DFT results

* Si on Ga's site near the interface of Al2SiO5 on GaN(0001), 3.5 Å into the GaN from interface 1, the Ga face, (0001), of GaN against Al2SiO5: HISS (remark: one site in one model; shallow levels aren't counted) stable charge across the gap of GaN 1 e
* B_Si substituent at a Si dangling-bond site with three N back-bonds near the Si3N4/polar-GaN interfaces, 5.1 Å deep in a-Si3N4 on N-face GaN (000-1), interface 2: HSE06 (remark: one site in one model; shallow levels aren't counted) stable charge across the gap of GaN 0.00 e